First-principles data

## triclinic PS2ScSe2 (P-1)
r2SCAN+rVV10 results
first-neighbor distance r(P–S): 2.06 Å
first-neighbor distance r(P–Se): 2.16 Å
first-neighbor distance r(Sc–S): 2.66 Å

## monoclinic AgBi2LiS4 (P2/m), V_Bi defect, crystallographic site 1e at (0.5, 0.5, 0), synthesis conditions most favoring the defect
r2SCAN with HSE06 band edges results
energy of defect formation with the Fermi level at the gap centre: -0.44 eV

## orthorhombic AgGaS2, Co_Ga defect
HSE06 results
acceptor ionization energy (0/-): 0.35 eV
charge-state transition level (0/-) under the CBM: 2.04 eV

## rhombohedral CaMgSe2 (R-3m), F_Se defect
r2SCAN with HSE06 band edges results
full width at half maximum of the emission band at 300 K for hole capture at charge 0: 0.52 eV